compound  symmetry  case  functional  remark  result
IrSiS  P21/c  As on S's site, in the growth that favours it most  r2SCAN with HSE06 band edges  further charges may be stable  E_form (E_F at midgap) 1.13 eV
4H-SiC  -  O–O complex (O_i–O_i)  r²SCAN  -  (0/2-) defect level above the top of the valence band 1.88 eV